Calculated properties

free-standing fluorite-type CeO2 (Fm-3m) nanosheet with (110) faces and 8 cation layers, with 2 adsorbed HCl per face in a 42 Å² surface unit cell; r2SCAN+rVV10 (remark: not checked against measurements; sensitive to the arrangement of H); average Bader charge on the cations of cation plane 1, counting from the surface of higher vacuum energy: 2.35 e; average Bader charge on the cations of cation plane 2, counting from the surface of higher vacuum energy: 2.38 e; average Bader charge on the cations of cation plane 3, counting from the surface of higher vacuum energy: 2.39 e; average Bader charge on the cations of cation plane 4, counting from the surface of higher vacuum energy: 2.38 e; average Bader charge on the cations of cation plane 5, counting from the surface of higher vacuum energy: 2.38 e; average Bader charge on the cations of cation plane 6, counting from the surface of higher vacuum energy: 2.39 e